LaAgZn2 in F-43m by MS2 → electronic density of states near the Fermi level (within about 0.2 eV) 0.416 states/eV per atom, Fermi-surface average of vF 5.018 10⁵ m/s
PdCuO2 in R-3m by PBEsol → electronic density of states near the Fermi level (within about 0.2 eV) 0.801 states/eV per atom, Fermi-surface average of vF 3.029 10⁵ m/s, isotropic shear modulus μ (Hill approximation) 47.34 GPa, Young's modulus (Voigt–Reuss–Hill average) 130.6 GPa, C11 201.3 GPa, C12 127.2 GPa
Ta2AuAl in Cmm2, at the lattice parameters of Ta2AuZn by rSCAN → electronic density of states near the Fermi level (within about 0.2 eV) 0.465 states/eV per atom, Fermi-surface average of vF 4.303 10⁵ m/s
LaCu2Zn2 in I4/mmm by r²SCAN+D3(BJ) → electronic density of states near the Fermi level (within about 0.2 eV) 0.645 states/eV per atom
vanadium disilicide in Cmcm by r²SCAN+rVV10 → electronic density of states near the Fermi level (within about 0.2 eV) 0.453 states/eV per atom
RuRhPtAl3 in Amm2 by vdW-DF-cx → electronic density of states near the Fermi level (within about 0.2 eV) 0.220 states/eV per atom
trigonal barium disilicide, (0001) in-plane biaxial strain of -0.75% by HSEsol → electronic density of states near the Fermi level (within about 0.2 eV) 0.221 states/eV per atom, Fermi-surface average of vF 6.281 10⁵ m/s, E_strain 1.388 meV atom⁻¹, mean in-plane stress σ∥ (positive = tensile) -1.195 GPa
L12 Ni3Mn by LAK → electronic density of states near the Fermi level (within about 0.2 eV) 0.443 states/eV per atom, spin polarization ratio near the Fermi energy -42.95 %, largest local spin magnetic moment μ_spin 3.708 Bohr magnetons [experiment: ordered moment 3.18 μB (Cu3Au type, ordered, for Mn, 298 K, neutron diffraction)]
Ti2SnN in R-3m by HSE06 → electronic density of states near the Fermi level (within about 0.2 eV) 0.477 states/eV per atom, Fermi-surface average of vF 5.379 10⁵ m/s
InGeTe2 in R-3m, (0001) in-plane biaxial strain of +1.5% by rev-vdW-DF2 → electronic density of states near the Fermi level (within about 0.2 eV) 0.476 states/eV per atom, Fermi-surface average of vF 6.880 10⁵ m/s, E_strain 2.243 meV atom⁻¹, mean in-plane stress σ∥ (positive = tensile) 0.772 GPa
HfZr2Se3Te3 in P3m1, under 3 GPa pressure by HSE06+D3(BJ) → electronic density of states near the Fermi level (within about 0.2 eV) 0.190 states/eV per atom
2H-tantalum diselenide in P63/mmc, uniaxially strained by +0.8% along [1-100] by rVV10 → electronic density of states near the Fermi level (within about 0.2 eV) 0.869 states/eV per atom, E_strain 0.567 meV atom⁻¹, uniaxial normal stress (compression negative) 0.990 GPa
BaCuAs2 in Cmcm, -1% biaxial strain in the (001) plane by r²SCAN → electronic density of states near the Fermi level (within about 0.2 eV) 0.319 states/eV per atom, E_strain 1.750 meV atom⁻¹, mean in-plane stress σ∥ (positive = tensile) -1.194 GPa
HfNiCuIn in F-43m, (001) in-plane biaxial strain of -1% by r²SCAN → electronic density of states near the Fermi level (within about 0.2 eV) 0.396 states/eV per atom, Fermi-surface average of vF 4.527 10⁵ m/s, E_strain 1.246 meV atom⁻¹, mean in-plane stress σ∥ (positive = tensile) -1.446 GPa
Mg4AuTl in I422 by HSE06 → electronic density of states near the Fermi level (within about 0.2 eV) 0.301 states/eV per atom
AlB2-type hafnium diboride, uniaxially strained by -3% along [11-20] by MN12-SX → electronic density of states near the Fermi level (within about 0.2 eV) 0.078 states/eV per atom
HfIr2 in Cmmm by LDA → electronic density of states near the Fermi level (within about 0.2 eV) 0.581 states/eV per atom
Cu5Ge in C2/m by r²SCAN → electronic density of states near the Fermi level (within about 0.2 eV) 0.293 states/eV per atom
dimolybdenum nitride in R-3m, under 8 GPa pressure by WC → electronic density of states near the Fermi level (within about 0.2 eV) 0.556 states/eV per atom, Fermi-surface average of vF 4.224 10⁵ m/s
Y2MoNbSi2 in P-4m2 by HSE06 (remark: doubtful: the cells may be in different spin or electronic states, so their differences needn't come from the stated change) → electronic density of states near the Fermi level (within about 0.2 eV) 0.350 states/eV per atom
CaRh2 in Fd-3m by HSE06 → electronic density of states near the Fermi level (within about 0.2 eV) 0.717 states/eV per atom
Ti3NbAl2N2 in P3m1 by WC → electronic density of states near the Fermi level (within about 0.2 eV) 0.464 states/eV per atom
V5Al in Cmmm, at 5 GPa by HISS → electronic density of states near the Fermi level (within about 0.2 eV) 0.507 states/eV per atom
Y3O in P6322 by r²SCAN → electronic density of states near the Fermi level (within about 0.2 eV) 1.204 states/eV per atom
Hf4N in Cmmm, at the lattice parameters of Ti4N by HISS → electronic density of states near the Fermi level (within about 0.2 eV) 0.262 states/eV per atom
BaPdNiSi in R3m, at the lattice parameters of BaPdNiGa by LDA (VWN) → electronic density of states near the Fermi level (within about 0.2 eV) 0.698 states/eV per atom, Fermi-surface average of vF 4.493 10⁵ m/s
Ta5ZrC3 in P3m1 by r²SCAN-L → electronic density of states near the Fermi level (within about 0.2 eV) 0.417 states/eV per atom
SrNi2Sb2 in P-3m1 by LDA → electronic density of states near the Fermi level (within about 0.2 eV) 0.603 states/eV per atom
TiGe in Pnma by r²SCAN → electronic density of states near the Fermi level (within about 0.2 eV) 0.298 states/eV per atom
ordered Sn0.5Ge0.4Si0.1 in Imm2, under 4 GPa pressure by vdW-DF-C09 → electronic density of states near the Fermi level (within about 0.2 eV) 0.066 states/eV per atom
C15 HfV2 by LDA → electronic density of states near the Fermi level (within about 0.2 eV) 2.211 states/eV per atom
LaNiGa3 in I-4m2 by AM05 → electronic density of states near the Fermi level (within about 0.2 eV) 0.514 states/eV per atom